{"compound": "α-cristobalite SiO2(101) with 4.9 single silanols per nm²", "system": "reaction O-VO(OiPr)2* + H2O + H2O → O-VO(OH)(OiPr)* + iPrOH + H2O (co-reactant's ligand exchange; following O-H* + VO(OiPr)3 → O-VO(OiPr)2* + iPrOH; the grafted V is bonded to one O of the surface), 1.63 nm² cell", "method": "transition-state theory on r2SCAN+rVV10", "remark": "this method missed its lab check on barriers; a higher saddle may lie on the way; the products lie above the transition state", "log10 k_ads→TS (k in s⁻¹) at 100 °C": 2.5, "log10 k_ads→TS (k in s⁻¹) at 200 °C": 4.3, "log10 k_ads→TS (k in s⁻¹) at 300 °C": 5.5, "log10 k_ads→TS (k in s⁻¹) at 400 °C": 6.3}